| Formula | Symmetry | Functional | Long-wavelength index of refraction | Electronic part of the relative permittivity (εel) | Optical constant n at 589 nm | Δn (long-wavelength limit) | Birefringence (λ = 589 nm) | Direct absorption onset at α = 1 μm⁻¹ [eV] |
|---|---|---|---|---|---|---|---|---|
| Ca1 Mo1 Ni1 O9 P2 | Pnma | r²SCAN+U shifted to the HSE06 gap | 1.84 | 3.37 | 1.91 | 0.086 | 0.067 | 2.21 |